Calculations on the gas-phase dissociative ionization e⁻ + HfCl4(NCMe) → HfCl4⁺ + MeCN + 2 e⁻ (NCMe: acetonitrile) with PBE0-D3(BJ)//ωB97X-D3(BJ) (remark: not checked against measurements) yield a thermochemical threshold at 0 K of 11.96 eV.